rev-vdW-DF2 gives the reaction Mo(N(CH3)2)2(NH3)* → Mo(N(CH3)2)2(NH2)* + H* on Mo/N-terminated β-Mo2N(001) (remark: the barrier may be too low, as DFT didn't follow the whole path) a N-H distance in the transition state (breaking bond) of 1.48 Å, a magnitude of the transition state's imaginary frequency (rigid slab) of 1127 cm-1, a net Bader charge on the adsorbate in the transition state of -0.44 e and a zero-point correction to the forward barrier of -0.17 eV.